Calculated properties

La2Mn3Si5 (P-1) was studied in r²SCAN, where its Bader volume averaged over La sites equals 20.8 Å³, its Bader volume averaged over Mn sites equals 13.7 Å³ and its Bader volume averaged over Si sites equals 19.2 Å³.
NbFeB4 (P6/mmm) was studied in r²SCAN, where its net magnetization equals 0.00 μB/atom.